Ag$_{4}$HfSc (P4/mmm), neutral scandium vacancy (VSc), 24-atom cell | DFT-r2SCAN | density of states within about 0.4 eV of the Fermi level: 0.513 states/eV per atom
Cd2Zn3S5 (C2), (100) surface, 4.4 Å film | DFT-HSE06 | calculated smallest direct gap: 2.530 eV
As2O3, sheet | HISS | ionization energy: 7.23 eV
CsAsF$_{4}$(1 0 0) (C2), 7.6 Å film | r2SCAN-L | electron affinity: 1.83 eV
Ti$_{2}$Se$_{3}$ (P2$_{1}$/m), neutral titanium vacancy (VTi) (site 2 of 2), 30-atom cell | AM05 | density of states within about 0.4 eV of the Fermi level: 0.637 states/eV per atom
CeCu2In (Fm-3m), neutral Cu-on-Ce antisite, 32-atom cell | DFT-r2SCAN | density of states within about 0.4 eV of the Fermi level: 0.739 states/eV per atom | spin polarisation near the Fermi level: 40.09 % | largest spin moment on one atom: 0.789 μB
SnSb2TeSe3 (P1) | rev-vdW-DF2 | volume: 28.6 Å³/atom
Sr4CaTe5 (I4/mmm) | N12 (remark: doubtful) | mean electron effective mass: 0.35 m_e
Ni$_{2}$Ta$_{2}$GeSi(0 1 0) (Pmc2$_{1}$), 14.1 Å film | DFT-PBEsol | surface energy: 2.68 J/m2
orthorhombic W$_{3}$In$_{2}$O$_{12}$(1 0 0), 13.5 Å film | AM05 | calculated band gap: 3.59 eV
Heusler NbCo2Al (Fm-3m), Cd substituting for Nb, 1 in 8 | DFT-r2SCAN | substitution energy: 2.37 eV
Ta$_{2}$PtSe$_{6}$, substitutional molybdenum on the tantalum site (MoTa) in a sheet, 1 in 6 | DFT-PBEsol | density of states within about 0.4 eV of the Fermi level: 0.214 states/eV per atom